reaction Ru(CH2CHCH2)2(cod)* + O* → Ru(cyclo[CCH2CH2CHCHCH2CH2CH])(CH2CHCH2)2* + OH* on Ru(0001) precovered with 7.5 O per nm², 1.59 nm² cell, cod: 1,5-cyclooctadiene by harmonic transition-state theory on optB88-vdW//rev-vdW-DF2 (remark: the same calculation in rev-vdW-DF2 missed its lab check on clean surfaces' barriers; the barrier may be too high, as the path starts above the reactants' lowest state; may be too fast, as any rise to the separated fragments isn't counted) -> log10 of the forward rate constant in s⁻¹ (200 °C, per site at unit coverages) -7.4, log10 of the forward rate constant in s⁻¹ (300 °C, per site at unit coverages) -3.9, log10 of the forward rate constant in s⁻¹ (400 °C, per site at unit coverages) -1.5
elementary step SiH(CH3)3* → Si(CH3)3* + H* on Cl-covered Ir(111) with 7.8 preadsorbed Cl atoms per nm², 1.03 nm² cell by harmonic transition-state theory on optB88-vdW//rev-vdW-DF2 (remark: the same calculation in rev-vdW-DF2 missed its lab check on clean surfaces' barriers; the search may have missed a lower arrangement of the layer; may be too fast, as any rise to the separated fragments isn't counted) -> log10 of the forward rate constant in s⁻¹ (200 °C) 6.0, log10 of the forward rate constant in s⁻¹ (300 °C) 6.7, log10 of the forward rate constant in s⁻¹ (400 °C) 7.2
reaction MoCp(CO)2(NO)* → MoCp(CO)2* + NO* on Mo(321) precovered with 1.8 (Cp) per nm², 1.67 nm² cell by harmonic transition-state theory on rev-vdW-DF2 (remark: this method missed its lab check on clean surfaces' barriers; an adsorbed state may be short-lived; the saddle has no imaginary mode on a rigid slab; may be too fast, as any rise to the separated fragments isn't counted) -> log10 of the forward rate constant in s⁻¹ (200 °C) 1.7, log10 of the forward rate constant in s⁻¹ (300 °C) 3.6, log10 of the forward rate constant in s⁻¹ (400 °C) 5.0
reaction Rh(acac)(cod)* → Rh(cyclo[CH2CH2CHCHCH2CHCHCH])(acac)* + H* on Rh(211) precovered with 7.3 CO per nm², 1.78 nm² cell, acac: acetylacetonate, cod: 1,5-cyclooctadiene by harmonic transition-state theory on RPBE//rev-vdW-DF2 (remark: may be too fast, as any rise to the separated fragments isn't counted; the reactant is unbound in this method, so this means little) -> log10 of the forward rate constant in s⁻¹ (200 °C) -9.7, log10 of the forward rate constant in s⁻¹ (300 °C) -5.9, log10 of the forward rate constant in s⁻¹ (400 °C) -3.2